Simulation summary

HCOOH(ads) → HCO(ads) + OH(ads) on Cl-covered Mo(110), initial Cl coverage 5.3 atoms nm⁻² (1.12 nm² cell) was studied in harmonic transition-state theory on r2SCAN+rVV10//rev-vdW-DF2 (remark: the same calculation in rev-vdW-DF2 missed its lab check on clean surfaces' barriers; the layer rearranges into a higher form than its reference, and a lower one may exist), where its log₁₀ of the forward rate constant k_f (s⁻¹) at 200 °C equals 10.3, its log₁₀ of the forward rate constant k_f (s⁻¹) at 300 °C equals 10.9, its log₁₀ of the forward rate constant k_f (s⁻¹) at 400 °C equals 11.2 and its log10 k_b (s⁻¹ per site, unit coverages) at 300 °C equals -4.0.

An ordered monolayer of the thiol C11H24S (R-SH → RS* + H*, R = undecyl, H* on a surface anion) on adsorbate-free α-Al2O3(0001) (2.56 molecules per nm², 1 per cell) was studied in rev-vdW-DF2 (remark: not checked against measurements), where its average reaction energy per adsorbate (uncoated surface and gas as reference, negative = favourable) equals -2.30 eV and its reaction energy per unit area relative to the uncoated surface and gas-phase molecules (negative = favorable) equals -5.9 eV/nm².

Within r2SCAN+rVV10//rev-vdW-DF2, the reaction CH2CH* → CH2* + CH* on Al-terminated γ-TiAl(110) (remark: not checked against measurements; the slab's lower magnetic state isn't used) is found to have a ΔE_rxn (species adsorbed separately) of -0.83 eV.

the splitting of CCHCHCHCC* into CHCHCHC* and C2* on the RuAl(100) surface with aluminum as the outermost layer was studied in harmonic transition-state theory on r2SCAN+rVV10//rev-vdW-DF2 (remark: the same calculation in rev-vdW-DF2 missed its lab check on barriers), where its log₁₀ of the forward rate constant k_f (s⁻¹) at 200 °C equals 5.2, its log₁₀ of the forward rate constant k_f (s⁻¹) at 300 °C equals 6.7, its log₁₀ of the forward rate constant k_f (s⁻¹) at 400 °C equals 7.8 and its log10 k_b (s⁻¹ per site, unit coverages) at 300 °C equals 9.9.